Mn7Co16OsSi8 (Fm-3m), (110) surface, slab: large by r2SCAN meta-GGA -> r²SCAN adsorption energy of H2O -0.56 eV, r²SCAN adsorption energy of NH3 -1.11 eV, ΔEad(H2O) − ΔEad(NH3) from DFT with r²SCAN 0.55 eV
BNi3Pt7 (Cmcm, No. 63), (001) face, slab: large by r2SCAN meta-GGA -> r²SCAN adsorption energy of H2O -0.51 eV
Pt2CuB (Cmcm), (130) surface, slab: large by r2SCAN meta-GGA -> r²SCAN adsorption energy of H2O -0.64 eV, r²SCAN adsorption energy of NH3 -1.39 eV, ΔEad(H2O) − ΔEad(NH3) from DFT with r²SCAN 0.74 eV
Ni2Pt (I4/mmm, No. 139), (109) face, slab: large by r2SCAN meta-GGA -> r²SCAN adsorption energy of H2O -0.69 eV, r²SCAN adsorption energy of NH3 -1.09 eV, ΔEad(H2O) − ΔEad(NH3) from DFT with r²SCAN 0.40 eV